Simulation summary

When WAl2 (space group I4/mmm) is calculated with DFT-HSE06, the calculated E$_{g}$ is 0.00 eV.
When Mg$_{2}$Pb$_{5}$Se$_{2}$Te$_{5}$ (space group No. 160) is calculated with DFT-PBEsol (remark: doubtful: the gap is so narrow that the bands may be crossed or inverted), the calculated E$_{g}$ is 0.10 eV.
We ran rev-vdW-DF2 on O$_{4}$PtSn (space group No. 65) ((100) plane strained biaxially by +1.5%, remaining dimensions unchanged) and found that its calculated E$_{g}$ is 0.00 eV.
We ran DFT-PBEsol on NiSc$_{3}$Zn$_{2}$ (space group No. 164) (at 9 gigapascals) and found that its calculated E$_{g}$ is 0.00 eV.